## bare Cu(111), ordered monolayer of the carboxylic acid C13H23F3O2 (R-COOH → RCOO* + ½ H2, R = 12,12,12-trifluorododecyl), 4.55 molecules per nm², 1 per cell
rev-vdW-DF2 results
remark: this kind of calculation missed its lab check
SAM thickness (uncoated surface's top atom to molecules' top atom, H atoms excluded): 15.9 Å